Computed values

Compound  Space group  Theory  300 K resistivity of 8-nm-wide square nanowires calculated with the r²SCAN functional [μΩ·cm]
TaNi2Te2  Pnma  DFT (r2SCAN)  48.1